Q: What does EAM (force field) give for Mo<sub>2</sub>Ta<sub>3</sub>(110) surface (I4/mmm, tetragonal) (6.8 Å thick layer)?
A: The E<sub>surf</sub> is 2.10 J/m².

Task: estimate the vdW-DF3-opt1 result for a sheet of ZrS2 (R-3m) (1 layer).
Answer: E<sub>vac</sub> − E<sub>CBM</sub> 5.49 eV

Q: What does PET-MAD-S 1.6 (machine-learned potential) give for Cd<sub>3</sub>Au<sub>7</sub> (C2/m, monoclinic)?
A: The bulk elastic modulus is 105 GPa.

Q: What does DFT-LDA give for V<sub>Sb</sub> (q = 0) in CoSb<sub>2</sub>O<sub>6</sub> (P-31m, trigonal) (27-atom simulation cell, with respect to the elemental phases) (remark: not the ground state; doubtful: it includes the strain energy of another functional's geometry)?
A: The E<sub>f</sub> is 6.42 eV.

Q: What does HSE06 hybrid DFT give for TlPS<sub>3</sub>(110) surface (Immm, orthorhombic) (5.1 Å thick layer)?
A: The calculated minimum direct energy gap is 3.061 eV.

Task: estimate the r2SCAN meta-GGA result for Zr<sub>2</sub>Hf<sub>4</sub>CO<sub>2</sub> (C2/m, monoclinic).
Answer: bulk elastic modulus 175 GPa

Task: estimate the MS-B86bl result for a sheet of Ta4WSe10 (Cm) (1 layer).
Answer: mean density of states in a window of roughly ±0.2 eV centred on E<sub>F</sub> 0.488 states/eV per atom

Task: estimate the r2SCAN meta-GGA result for Hf<sub>V</sub> in MoV (Pm-3m, cubic) (1 of 16 replaced).
Answer: a 3.073 Å, mean dopant-site bond length (CN = 8) 2.730 Å and atomic volume change ΔΩ/Ω<sub>0</sub> 1.571 %

Task: estimate the DFT (PBEsol) result for V<sub>Sr</sub> (q = 0) in BiSn<sub>3</sub>Rh<sub>4</sub>Sr<sub>2</sub> (P-4m2, tetragonal) (30-atom simulation cell, with respect to the elemental phases).
Answer: E<sub>f</sub> 3.49 eV

Task: estimate the HSE06 hybrid DFT result for MoW<sub>4</sub>O<sub>12</sub> (I4/mmm, tetragonal).
Answer: mean density of states in a window of roughly ±0.4 eV centred on E<sub>F</sub> 0.236 states/eV per atom, electron spin polarization in an energy window around E<sub>F</sub> 12.70 % and largest on-site spin moment 0.965 Bohr magnetons

Task: estimate the HISS result for H<sub>i</sub> (q = 0) in Ni<sub>3</sub>Pt<sub>4</sub>V (I4/mmm, tetragonal) (32-atom supercell) (remark: doubtful).
Answer: total magnetic moment per cell 19.09 Bohr magnetons

Q: What does HSE06 hybrid DFT give for TlY<sub>2</sub>RbS<sub>4</sub> (P-6m2, hexagonal)?
A: The calculated minimum direct energy gap is 3.689 eV.